Task: estimate the PBEsol result for a (010)-oriented surface of Sc6BiSe3 (P2_1/m) (3.8 Å film).
Answer: surface energy γ 1.03 J m⁻²

Q: What does PET-OMat-S (machine-learned potential) give for a (110)-oriented surface of HfTa4Ir5 (P4/mmm) (6.1 Å film)?
A: The surface energy γ is 2.47 J m⁻².

Q: What does r2SCAN give for Pd2Cu2InSn (I4mm)?
A: The unit cell dimension a is 3.861 Å, the c lattice constant is 13.41 Å, the density ρ is 9.526 g/cm³, the avg. NN distance rNN is 2.658 Å and the smallest interatomic separation is 2.615 Å.

Q: What does optB88-vdW give for the (100) surface of Y4SiGeS2 (I-4m2) (8.5 Å film) (remark: doubtful: it includes the strain energy of another functional's geometry)?
A: The surface energy γ is 0.96 J m⁻².

Task: estimate the PBEsol result for YLuSc2Ta4O16 (C2).
Answer: formation enthalpy -3.28 eV/atom

Task: estimate the PBEsol result for Bi6As2SbS11 (P1) (far pair) (remark: doubtful: the cells may differ in a second way, such as a distortion that only some of them made, so their differences needn't come from the stated change).
Answer: pair interaction energy (negative = attractive) -1.441 eV

Q: What does HSE06 give for zirconium replacing tantalum (Zr(Ta)) in NaBa3TaO6 (R-3c) (1 in 4)?
A: The computed widest band gap in the vicinity of the Fermi level is 4.790 eV, the computed energy separation between the highest filled and lowest empty states is 0.000 eV, the cell spin magnetic moment is 1 μB and the maximum spin magnetic moment on a single atom is 0.134 μB.

Q: What does r2SCAN give for a neutral Hg vacancy (site 2 of 3) in Hg3Zn3SeTe5 (Pm) (24-atom cell)?
A: The computed widest band gap in the vicinity of the Fermi level is 0.592 eV and the computed energy separation between the highest filled and lowest empty states is 0.000 eV.